Computed values

TaC (Fm$\bar{3}$m), randomly located carbon vacancy defects (V_C), 12.0 per 100 lattice sites, or 24% of the C sites
functional: r2SCAN on PBEsol geometries
density of states at the Fermi level: 0.33 states/(eV atom)

PtSi (Pnma), suspended 0.46 nm diameter [010]-oriented nanowire, 4 atoms per repeat, as Pt2Si2
functional: PBEsol + non-self-consistent spin-orbit coupling on rescaled r2SCAN geometries
remark: the relaxation wasn't fully converged; functionals differ widely on its moments; its moments gain little, and may vanish with more k-points
density of states at the Fermi level: 1.28 states/(eV atom)

Nb (Im$\bar{3}$m), free-standing (100) slab, 0.66 nm thick,, 4 atomic layers
functional: PBEsol on rescaled r2SCAN geometries
remark: functionals differ widely on its moments
density of states at the Fermi level: 1.84 states/(eV atom)

ZrN (Fm-3m), randomly placed Si atoms on Zr sites, 12.0 per 100 lattice sites, or 24% of the Zr sites
functional: r2SCAN on PBEsol geometries
remark: the lattice partly rebuilt itself on relaxing
density of states at the Fermi level: 0.29 states/(eV atom)

Cu (Fm-3m), free-standing 0.48 nm diameter [111] nanowire, 10 atoms per repeat
functional: RPBE on rescaled r2SCAN geometries
remark: partly reconstructed from the ideal cut
density of states at the Fermi level: 0.270 states/(eV atom)

Mo$_3$Si (Pm$\bar{3}$n), randomly distributed Si_Mo substitutional defects, 6.2 per 100 lattice sites, or 8% of the Mo sites
functional: PBEsol
density of states at the Fermi level: 0.53 states/(eV atom)

WSi2 (I4/mmm), free-standing 1.82 nm thick (110) film, 8 atomic layers
functional: PBEsol + non-self-consistent spin-orbit coupling on rescaled r2SCAN geometries
density of states at the Fermi level: 0.407 states/(eV atom)

Mo (Im$\bar{3}$m), suspended 0.62 nm diameter [100]-oriented nanowire, 6 atoms per repeat
functional: PBEsol + non-self-consistent spin-orbit coupling on rescaled r2SCAN geometries
density of states at the Fermi level: 0.981 states/(eV atom)